First-principles data

Q: What does RPBE give for Ru substituting for Al at the Σ7 (321)[-111] symmetric tilt grain boundary in CsCl-type RuAl (one antisite atom per 1.00 nm²) (remark: not checked against measurements)?
A: The E_seg at the most stable segregation site, relative to a substitutional site in bulk RuAl (negative if bound) is -0.52 eV.